Calculated properties

According to transition-state theory on r2SCAN+rVV10 (no better than guessing on published processes), the initial uptake of bis(ethylcyclopentadienyl)ruthenium after the inhibitor N,N-dimethylaniline (100 Pa; a full layer wherever it stays) on bare Ru(0001) versus methylated amorphous SiO2 (a model of SiOCH), with 2.8 Si-CH3 and 1.4 OH per nm² (precursor at 10 Pa) (remark: this method missed its lab check on sticking probabilities; first steps on ideal surfaces, not a film's selectivity; one patch of a glass that a learned potential made; the slab may have a lower form; this approach missed its lab check on selectivity; uptake on Ru(0001) is rough; uptake on SiOCH may be too high) has a log10 of the uptake rate on Ru(0001) over that on SiOCH (250 °C) of 8.4 and a log10 of the uptake rate on Ru(0001) over that on SiOCH (350 °C) of 6.2.